- Ti3V2Ge3 (#193), +1.6% uniaxial strain along [0001], other dimensions held: MACE-MPA-0 (machine-learned potential) strain energy 3.738 meV per atom, uniaxial normal stress (compression negative) 4.776 GPa